Computed values

When an O atom (bonded to 3 In; to 4 In without the defect; 2.52 Å from the defect) at an O vacancy holding two H (charge 0; as two H on metals; the missing O was bonded to 3 In and 1 Ga; nearest metals Ga at 1.9 Å, In at 2.3 Å, In at 2.4 Å, In at 2.8 Å and In at 3.6 Å) in amorphous InGaZnO4 of low density (5.53 g/cm³) is calculated with DFT-r2SCAN (remark: such values missed their lab check; a learned potential made the glass; includes a lasting rearrangement of the glass), the quadrupole coupling C_Q of ¹⁷O is -4.15 MHz and the field-gradient asymmetry η is 0.85.
When an O atom (bonded to 1 In and 2 Ga; 2.92 Å from the defect) at an O vacancy (charge +2; the missing O was bonded to 1 In and 2 Ga; nearest metals Ga at 2.1 Å, In at 2.4 Å, Ga at 2.5 Å, Ga at 3.2 Å and Ga at 3.4 Å) in amorphous In-Ga-Zn-O (In:Ga:Zn = 1:2:1) is calculated with LAK on r²SCAN geometries (remark: such values missed their lab check; a learned potential made the glass), the quadrupole coupling C_Q of ¹⁷O is 4.80 MHz.